{"formula": "forsterite (Mg₂SiO₄)", "xc": "PBE", "electron effective mass [electron masses]": 0.40}
{"formula": "8H-ZnS", "case": "(0001) plane strained biaxially by -2%", "expt.": "unstrained ZnS (phase not stated): electron mass = 0.28 m_e (at Γ)", "xc": "LDA", "electron effective mass [electron masses]": 0.18}